Simulation summary

triclinic C6H3I2NO3 in P-1, #2 / DFT-PBEsol (remark: doubtful: it includes the strain energy of another functional's geometry) / ΔHf -0.15 eV atom⁻¹
Ba3SrTa2O9 in P-3m1 / MS1 / ΔHf -3.10 eV atom⁻¹
trigonal ordered Zr0.5Ti0.5N in P3m1, #156 / PET-OMat-S (machine-learned potential) / ΔHf -1.75 eV atom⁻¹
SrYAgSe3 in Cmcm / MACE-MPA-0 (machine-learned potential) / ΔHf -1.52 eV atom⁻¹
cubic NbRhCoCu in F-43m, #216 / DFT-r2SCAN / ΔHf -0.15 eV atom⁻¹
rhombohedral Sr2CuO2I in R-3m, #166 / DFT-r2SCAN / ΔHf -2.21 eV atom⁻¹
Ag2CuSn in Fm-3m / DFT-r2SCAN / ΔHf 0.16 eV atom⁻¹
Cd4HgO5 in I4/m / DFT-PBEsol / ΔHf -0.91 eV atom⁻¹
tetragonal K2ZnH4 (potassium tetrahydridozincate) in I4/mmm, #139 / SevenNet-0 (machine-learned potential) / ΔHf -0.17 eV atom⁻¹
tetragonal Ti2CoAu in P4/mmm, #123 / r2SCAN+rVV10 / ΔHf -0.37 eV atom⁻¹
tetragonal In2GeO2 in I4/mmm, #139 / DFT-r2SCAN / ΔHf -0.76 eV atom⁻¹
monoclinic Sc4Sb2Se9 in Cm, #8 / MS-PBEl (remark: doubtful: it includes the strain energy of another functional's geometry) / ΔHf -1.20 eV atom⁻¹
monoclinic Ga2In2P3As in Cc, #9 / DFT-PBEsol / ΔHf -0.26 eV atom⁻¹
trigonal Lu2AsTe in P-3m1, #164 / PET-OMAD-S (machine-learned potential) / ΔHf -1.21 eV atom⁻¹
SrZrO3 in R-3c / LAK (remark: doubtful: it includes the strain energy of another functional's geometry) / ΔHf -3.65 eV atom⁻¹ [measured: SrZrO3 (Pnma): formation enthalpy -422.6 kcal/mol (298 K)]
orthorhombic NbCr5 in Cmmm, #65 / DFT-HSE06 (remark: doubtful: it includes the strain energy of another functional's geometry) / ΔHf 0.94 eV atom⁻¹